DFT results

formula & theory & remark & result \\
\hline
interface of In$_{0.25}$Al$_{0.75}$N with In$_{0.125}$Al$_{0.25}$Ga$_{0.625}$N (substrate: GaN(0001)) & HSE06 + SOC & - & electron barrier from the first layer into the second -0.201 eV; calculated first layer's gap 3.569 eV; calculated second layer's gap 3.202 eV \\
interface of InP with Hg$_{0.25}$Mg$_{0.75}$S$_{0.0625}$Se$_{0.9375}$ (substrate: InP(110)) & HSE06 + SOC & this method failed a lab check: barrier for electrons & electron barrier from the first layer into the second 0.100 eV \\
interface of GaAs$_{0.5}$Sb$_{0.5}$ with In$_{0.5625}$Al$_{0.4375}$As (substrate: GaAs$_{0.5}$Sb$_{0.5}$(001)) & HSE06 + SOC & - & electron barrier from the first layer into the second -0.069 eV; hole barrier from the first layer into the second 0.611 eV; calculated first layer's gap 0.754 eV; calculated second layer's gap 1.295 eV \\
In0.5Al0.5As/GaAs0.3125Sb0.6875 on InP(001) & HSE06 + SOC & - & electron barrier from the first layer into the second 0.090 eV; hole barrier from the first layer into the second -0.867 eV; calculated first layer's gap 1.429 eV; calculated second layer's gap 0.652 eV \\
interface of GaN with In$_{0.0625}$Al$_{0.1875}$Ga$_{0.75}$N (substrate: GaN(0001)) & HSE06 + SOC & - & electron barrier from the first layer into the second 0.048 eV; calculated first layer's gap 3.223 eV; calculated second layer's gap 3.314 eV \\
interface of Al$_{0.125}$Ga$_{0.875}$As$_{0.5625}$P$_{0.4375}$ with Ge$_{0.96875}$Sn$_{0.03125}$ (substrate: Ge(110)) & HSE06 + SOC & this method failed a lab check: barrier for electrons & electron barrier from the first layer into the second -0.269 eV \\
interface of In$_{0.25}$Al$_{0.75}$As$_{0.5625}$P$_{0.4375}$ with In$_{0.3125}$Ga$_{0.6875}$P (substrate: GaAs(001)) & HSE06 + SOC & - & electron barrier from the first layer into the second 0.091 eV; hole barrier from the first layer into the second -0.134 eV; calculated first layer's gap 2.003 eV; calculated second layer's gap 1.960 eV \\
interface of In$_{0.375}$Al$_{0.375}$Ga$_{0.25}$As with GaAs$_{0.3125}$Sb$_{0.6875}$ (substrate: InP(110)) & HSE06 + SOC & - & electron barrier from the first layer into the second 0.313 eV; hole barrier from the first layer into the second -0.748 eV; calculated first layer's gap 1.128 eV; calculated second layer's gap 0.693 eV \\